First-principles data

With PBE, we obtain for PbSrTi<sub>2</sub>O<sub>6</sub> (Pmm2, #25) (remark: doubtful) an electron band mass of 0.95 mₑ.